CsHf₂Sb₃O₁₂ (space group R3̄c) / PBE0 / calculated lowest direct bandgap 5.72 eV / crystal density 5.21 g/cm³
Ca2Mg(PO4)2·2H2O (space group P-1) / HSE / calculated lowest direct bandgap 7.61 eV
InNb₃O₉ (space group P2₁) / HSE / calculated lowest direct bandgap 4.38 eV
Ba₂ZnSe₃ (space group Pnma) / HSE / calculated lowest direct bandgap 2.62 eV / calculated SOC-corrected band gap 2.48 eV
Ag₂HgSnSe₂S₂ (space group Pc) / HSE / calculated lowest direct bandgap 1.00 eV / crystal density 5.89 g/cm³ / decomposition energy (negative if stable) -3 meV atom⁻¹
Hf₂TiO₆ (space group Pbcn) / HSE / calculated lowest direct bandgap 5.18 eV / crystal density 8.09 g/cm³ / decomposition energy (negative if stable) 26 meV atom⁻¹
Ta₁₂MoO₃₃ (space group C2) / HSE / calculated lowest direct bandgap 4.17 eV / crystal density 7.32 g/cm³ / decomposition energy (negative if stable) -19 meV atom⁻¹
ordered Ga₀.₅Al₀.₅N (space group P3m1) / HSE / calculated lowest direct bandgap 4.20 eV / calculated SOC-corrected band gap 4.19 eV